Compound; Case; Method; Electron work function [eV]
SrZn₂As₂; (100) thin film, thickness ≈ 8 Å, indices referred to the ordered cell, Sb substituted for the outermost As; DFT-LDA; 3.66